Simulation summary

According to DFT-PBEsol, tetragonal Al2Nb3 in P4/mbm has an elastic stiffness coefficient c33 of 262.5 GPa, an elastic stiffness coefficient c44 of 124.0 GPa, a Voigt-Reuss-Hill Poisson ratio ν_VRH of 0.246, a speed of sound (longitudinal, polycrystalline) of 6.779 km/s, a transverse sound velocity vt of the polycrystalline aggregate of 3.932 km/s and a θD from elastic constants of 507.2 K.
At the DFT-PBEsol level, trigonal Nb2WTaC4 in P3m1 shows an elastic stiffness coefficient c33 of 788.8 GPa, an elastic stiffness coefficient c44 of 100.5 GPa, a Voigt-Reuss-Hill Poisson ratio ν_VRH of 0.291, a speed of sound (longitudinal, polycrystalline) of 6.828 km/s, a transverse sound velocity vt of the polycrystalline aggregate of 3.705 km/s and a θD from elastic constants of 552.7 K.
At the DFT-PBEsol level, Sc4Zn3Ga in R-3m shows an elastic stiffness coefficient c33 of 188.3 GPa, an elastic stiffness coefficient c44 of 43.40 GPa, a Voigt-Reuss-Hill Poisson ratio ν_VRH of 0.253, a speed of sound (longitudinal, polycrystalline) of 5.440 km/s, a transverse sound velocity vt of the polycrystalline aggregate of 3.127 km/s and a θD from elastic constants of 394.5 K.
According to rVV10, trigonal ScGeTe3 in P-31m has an elastic stiffness coefficient c33 of 33.32 GPa, an elastic stiffness coefficient c44 of 10.46 GPa and a Voigt-Reuss-Hill Poisson ratio ν_VRH of 0.261.
At the DFT-PBEsol level, InB3As2Sb2 in P-4m2 shows an elastic stiffness coefficient c33 of 170.1 GPa, an elastic stiffness coefficient c44 of 68.29 GPa, a Voigt-Reuss-Hill Poisson ratio ν_VRH of 0.235, a Vickers hardness predicted by an empirical model of 9.000 GPa, a speed of sound (longitudinal, polycrystalline) of 5.389 km/s and a transverse sound velocity vt of the polycrystalline aggregate of 3.171 km/s.
According to DFT-r2SCAN, hexagonal WN in P-6m2 has an elastic stiffness coefficient c33 of 721.1 GPa, an elastic stiffness coefficient c44 of 119.0 GPa, a Voigt-Reuss-Hill Poisson ratio ν_VRH of 0.311, a speed of sound (longitudinal, polycrystalline) of 6.276 km/s, a transverse sound velocity vt of the polycrystalline aggregate of 3.286 km/s and a θD from elastic constants of 503.9 K.
According to DFT-PBEsol, trigonal Nb2Ta3CN4 in P3m1 has an elastic stiffness coefficient c33 of 834.4 GPa, an elastic stiffness coefficient c44 of 211.5 GPa, a Voigt-Reuss-Hill Poisson ratio ν_VRH of 0.229, a speed of sound (longitudinal, polycrystalline) of 7.205 km/s, a transverse sound velocity vt of the polycrystalline aggregate of 4.269 km/s and a θD from elastic constants of 637.8 K.
According to DFT-PBEsol, trigonal Zr2HfBa3O9 in P-3m1 has an elastic stiffness coefficient c33 of 281.9 GPa, an elastic stiffness coefficient c44 of 111.5 GPa, a Voigt-Reuss-Hill Poisson ratio ν_VRH of 0.247, a speed of sound (longitudinal, polycrystalline) of 6.545 km/s, a transverse sound velocity vt of the polycrystalline aggregate of 3.794 km/s and a θD from elastic constants of 513.7 K.
According to DFT-PBEsol, V2Fe in P-3m1 has an elastic stiffness coefficient c33 of 347.7 GPa, an elastic stiffness coefficient c44 of 136.7 GPa, a Voigt-Reuss-Hill Poisson ratio ν_VRH of 0.312, a speed of sound (longitudinal, polycrystalline) of 7.154 km/s, a transverse sound velocity vt of the polycrystalline aggregate of 3.739 km/s and a θD from elastic constants of 548.5 K.
According to DFT-PBEsol, trigonal Pt2TiLaGe2 in P-3m1 has an elastic stiffness coefficient c33 of 170.6 GPa, an elastic stiffness coefficient c44 of 44.75 GPa, an orientationally averaged unscreened plasma frequency of 3.406 eV, a ħω_p,ab of 3.241 eV, a ħω_p,c of 3.715 eV and a product of resistivity and electron mean free path, averaged over directions of 19.13 10⁻¹⁶ Ω m².
At the DFT-PBEsol level, hexagonal AlHf5C2 in P-6m2 shows an elastic stiffness coefficient c33 of 265.2 GPa, an elastic stiffness coefficient c44 of 90.04 GPa, a Voigt-Reuss-Hill Poisson ratio ν_VRH of 0.226, a speed of sound (longitudinal, polycrystalline) of 4.807 km/s, a transverse sound velocity vt of the polycrystalline aggregate of 2.859 km/s and a θD from elastic constants of 367.9 K.
At the DFT-HSE06 level, hexagonal AuAgNa2Te2 in P-6m2 shows an elastic stiffness coefficient c33 of 23.84 GPa, an elastic stiffness coefficient c44 of 5.95 GPa, a Voigt-Reuss-Hill Poisson ratio ν_VRH of 0.338, a speed of sound (longitudinal, polycrystalline) of 2.721 km/s, a transverse sound velocity vt of the polycrystalline aggregate of 1.347 km/s and a θD from elastic constants of 150.1 K.